According to HSE06-D3(BJ) on r2SCAN+rVV10 geometries, a parallel GaSe-type AlSe/HfSe2 heterobilayer (AlSe on top) in AbC/BccB stacking (sites lettered from the bottom, anions in capitals, strained to a common lattice) (remark: not checked against measurements) has a potential step (top vacuum minus bottom vacuum) of 5.8 mV.